Computed values

r²SCAN gives Ba2Zn3SnGe4 [P-4m2] an ε″ (interband, 0.5 eV) of 24, an ε″ (interband, 0.75 eV) of 14, an ε″ (interband, 1 eV) of 16, an ε″ (interband, 1.25 eV) of 22, an ε″ (interband, 1.5 eV) of 22 and an ε″ (interband, 2 eV) of 23. r²SCAN with spin–orbit coupling gives C10H10FNO3S [P-1] a r²SCAN energy gap with spin-orbit interaction of 1.68 eV. r²SCAN gives AgPt(PO4)2 [P-1] an average Bader volume per Ag atom of 24.1 Å3, an average Bader volume per Pt atom of 11.7 Å3, an average Bader volume per P atom of 2.9 Å3 and an average Bader volume per O atom of 14.3 Å3. r²SCAN gives AuNiV [I4mm] a slope of ln(magnetic moment) vs. ln(volume) of 2.10 and a bulk modulus −V(∂P/∂V) of 179 GPa. r²SCAN gives tetragonal MoZnSr2O6 an abs(CQ) for Zn of 1.92 MHz, a maximum zinc nuclear quadrupole resonance (NQR) frequency of 0.577 MHz, an EFG Vzz (Mo) of 1.40 ×10²¹ V/m², an EFG asymmetry parameter η at the Mo site of 0.00, an abs(CQ) for Mo of 0.746 MHz and a maximum molybdenum nuclear quadrupole resonance (NQR) frequency of 0.224 MHz. r²SCAN+rVV10 gives C15H15N3O5Zn [P-1] an electron density-of-states effective mass of 12 m0, an effective density of states for electrons at T = 300 K of 1e+21 cm^-3, an energy distance from the lowest conduction band to the next of 0.00 eV, an effective mass of a hole (m*h) of 5.1 m0, a hole density-of-states effective mass of 7.0 m0 and a valence band effective density of states Nv at 300 K of 4.7e+20 cm^-3. r²SCAN+rVV10 shifted to the HSE06 gap predicts that MgYKBr6 [P-31c] has an index of refraction at 589 nm for light polarized perpendicular to the c-axis of 1.80 and a RI at 589 nm (along c) of 1.78. r²SCAN gives Ga3Ta [Imm2] a λ at the reflectance dip of 610 nm and a dip reflectance of 53 %. r²SCAN+rVV10 predicts that La2GeBr2 [R-3m] has an E(VB) − E(VB−1) of 0.00 eV. r²SCAN with spin–orbit coupling predicts that Nb3Ba2KO10 [P4/mmm] has a r²SCAN energy gap with spin-orbit interaction of 1.95 eV. r²SCAN+U gives Np3MgK2O12 [P-1] a Np–O nearest-neighbor distance of 1.85 angstrom, a Mg–O nearest-neighbor distance of 2.03 angstrom and a K–O nearest-neighbor distance of 2.79 angstrom. r²SCAN+U predicts that NbNiSr2O6 [I4/m] has an EFG Vzz (Sr) of -1.66 ×10²¹ V/m², an EFG asymmetry parameter η at the Sr site of 0.00, an abs(CQ) for Sr of 12.2 MHz, a maximum strontium nuclear quadrupole resonance (NQR) frequency of 2.04 MHz, an EFG Vzz (Ni) of -4.51 ×10²¹ V/m² and an EFG asymmetry parameter η at the Ni site of 0.00. r²SCAN+rVV10 predicts that Mn5CoSe12 [C2/m] has a ħω_p of 1.85 eV, a root mean square (RMS) electron velocity on the Fermi surface of 3.10 ×10⁵ m/s, a bulk resistivity × electron mean free path of 48.4 ×10⁻¹⁶ Ω m², a lowest Drude plasma frequency of 1.41 eV, an ωp,max of 2.03 eV and a ρ × λ (best axis) of 39.1 ×10⁻¹⁶ Ω m². r²SCAN+rVV10 gives MnCaC [P4/nmm] a slope of ln(magnetic moment) vs. ln(volume) of 0.45 and a bulk modulus −V(∂P/∂V) of 68.4 GPa. r²SCAN gives HfLa2O5 [Pnma] an EFG Vzz (Hf) of 15.5 ×10²¹ V/m², an EFG asymmetry parameter η at the Hf site of 0.50, an abs(CQ) for Hf of 1262 MHz and a maximum hafnium nuclear quadrupole resonance (NQR) frequency of 263 MHz. r²SCAN gives Ga2RhNiY [P4/nmm] an ε″ (interband, 3 eV) of 9.5 and an ε″ (interband, 5 eV) of 6.6. r²SCAN gives In5CuPtLa [Imm2] a worst-axis resistivity scaling figure of merit ρ0 × λ of 25.6 ×10⁻¹⁶ Ω m². r²SCAN predicts that AlPtTh [P-62m] has an elastic constant C11 of 177 GPa, an elastic constant C12 of 75.1 GPa, an elastic constant C13 of 115 GPa, an elastic constant C33 of 224 GPa and an elastic constant C44 of 59.1 GPa. r²SCAN gives Y8Se [P-62m] a ħω_p of 1.34 eV, a root mean square (RMS) electron velocity on the Fermi surface of 1.64 ×10⁵ m/s, a bulk resistivity × electron mean free path of 49.8 ×10⁻¹⁶ Ω m², a lowest Drude plasma frequency of 1.19 eV, an ωp,max of 1.60 eV and a ρ × λ (best axis) of 33.8 ×10⁻¹⁶ Ω m². HSE gives YPb2NaBr8 [P2/m] a computed bandgap of 4.04 eV. r²SCAN predicts that Ca5ZnPb3 [P63/mcm] has an EFG Vzz (Zn) of -1.13 ×10²¹ V/m², an EFG asymmetry parameter η at the Zn site of 0.00, an abs(CQ) for Zn of 3.33 MHz, a maximum zinc nuclear quadrupole resonance (NQR) frequency of 0.999 MHz, an EFG Vzz (Pb) of -44.0 ×10²¹ V/m² and an EFG asymmetry parameter η at the Pb site of 0.66. r²SCAN gives Ru3Zr2Sc [P-3m1] a Re εr at 633 nm wavelength of 2.4 and an imaginary dielectric function ε2(633 nm) of 21. r²SCAN+U gives CrNiMg14O16 [Pmmm] an elastic constant C44 of 140 GPa, an elastic constant C55 of 140 GPa and an elastic constant C66 of 150 GPa. r²SCAN+rVV10 predicts that MnPSe4 [C2/m] has a volume of 21.3 Å^3/atom. r²SCAN gives Ru5Sc6Si [Cmmm] a Sc 3d orbital occupancy per atom of 1.8, an occupied Sc 3d band center relative to the Fermi level of -2.06 eV, a Ru 4d orbital occupancy per atom of 7.5, an occupied Ru 4d band center relative to the Fermi level of -1.94 eV, a Si 3p orbital occupancy per atom of 3.1 and an occupied Si 3p band center relative to the Fermi level of -3.09 eV. r²SCAN predicts that Sn2IrLa3 [Pnma] has a worst-axis resistivity scaling figure of merit ρ0 × λ of 293 ×10⁻¹⁶ Ω m². r²SCAN predicts that Pu2FeBaN4 [Cmcm] has a Ba 5p orbital occupancy per atom of 5.9, an occupied Ba 5p band center relative to the Fermi level of -13.10 eV, a Fe 3d orbital occupancy per atom of 6.1, an occupied Fe 3d band center relative to the Fermi level of -3.74 eV, a Pu 6d orbital occupancy per atom of 1.7 and an occupied Pu 6d band center relative to the Fermi level of -3.22 eV. r²SCAN gives layered perovskite Ti3La2K2O10 an EFG Vzz (K) of 1.09 ×10²¹ V/m², an EFG asymmetry parameter η at the K site of 0.00, an abs(CQ) for K of 1.59 MHz, a maximum potassium nuclear quadrupole resonance (NQR) frequency of 0.793 MHz, an EFG Vzz (La) of 1.92 ×10²¹ V/m² and an EFG asymmetry parameter η at the La site of 0.00. r²SCAN predicts that RhMg2Ge [P63/mmc] has a color coordinate L* of 80, a CIELAB a* of -3, a b* of 7 and a CIELAB chroma C* of 8. r²SCAN predicts that Zn6Pt2Ir [C2/m] has a formation enthalpy of -0.37 eV atom⁻¹. r²SCAN+U+rVV10 predicts that Pb2CrCl6 [P21/c] has a volume of 24.4 Å^3/atom. r²SCAN predicts that Cu6YO8Cl [Fm-3m] has a Cu–O nearest-neighbor distance of 1.91 angstrom, an Y–O nearest-neighbor distance of 2.30 angstrom and a Cu–Cl nearest-neighbor distance of 3.24 angstrom.